Compound  Method  Result
O on Re–Ru–Re(0001) under +2% strain  the mean of r²SCAN and BEEF-vdW  ΔE_ads(O, θ = 1/4 ML) -3.67 eV; adsorption energy E_ads of the O added between 1/4 and 1/2 ML -3.57 eV; adsorption energy E_ads of the O added between 1/2 and 1 ML -3.24 eV; adsorbate-induced work function change at 1/4 ML 0.03 eV; perpendicular O vibrational frequency at 1/4 ML 513 cm^-1; ΔE for exchanging the top two layers in the presence of oxygen 0.077 eV per atom
a Σ5(310) grain boundary in Co, second form, with B in hole 1 and S in hole 3  PET-OMATPES (a learned potential)  average segregation energy per defect -2.00 eV; boundary energy γ -1.52 J/m^2; excess free volume 1.25 Å
oxygen on Ag(111) at -1% strain  BEEF-vdW (Quantum ESPRESSO, free layers: 2, k points: 12, layers: 4)  ΔE_ads(O, θ = 1/4 ML) -0.206 eV; adsorbate-induced work function change at 1/4 ML 1.33 eV
a Σ27(115) grain boundary in Rh with F for its roomy atom and its tight atom taken out  PET-MAD (a learned potential)  average segregation energy per defect -1.61 eV; boundary energy γ 0.147 J/m^2; excess free volume 1.01 Å
amorphous Ti₀.₅₀Si₀.₅₀ contact on Si (wide sample 1) with S in place of the Si atom at site 1 in the film (adjacent to 4 Ti and 3 Si)  r²SCAN (VASP, unrelaxed)  dopant segregation energy referenced to the bulk -1.42 eV; electron Schottky barrier shift Δφ_Bn 0.0118 eV
Σ = 11 (332) CSL boundary in molybdenum with one O atom in each of voids 1 and 2  PET-MAD (a learned potential)  average segregation energy per defect -2.60 eV; excess free volume 0.510 Å
P substituting for Si on the film side of the a-Ti₀.₅₀(Si,Ge)0.50/Si₀.₅Ge₀.₅ contact (site 3, coordinated to 3 Ti, 1 Ge and 2 Si, sample 17)  r²SCAN (VASP, unrelaxed)  dopant segregation energy referenced to the bulk -0.816 eV; electron Schottky barrier shift Δφ_Bn -0.0671 eV
oxygen on Zr(0001), after 1 L of O2 at 400 K  kinetic Monte Carlo on the mean of r²SCAN and BEEF-vdW  oxygen coverage 0.11 ML